Calculated properties

amorphous InGaZnO4 (cooled at 270 K/ps), In atom (bonded to 6 O at 2.10 to 2.57 Å), defect-free, quenched sample 6; LAK on r2SCAN geometries (remark: such values missed their lab check, which had only other elements; a learned potential made the glass); ¹¹⁵In NQCC (C_Q): 151 MHz